Calculated properties

Formula & Space group & Case & Functional & Remark & Formation energy [eV/atom] \\
\hline
ordered Na0.25Li0.75O & P-1 & ordered, space group P-1, 56% unlike pairs & RPA@r2SCAN & doubtful: it includes the strain energy of another functional's geometry & -1.47 \\
C2H9N4O4As & Cc & - & LDA & doubtful: it includes the strain energy of another functional's geometry & -0.83 \\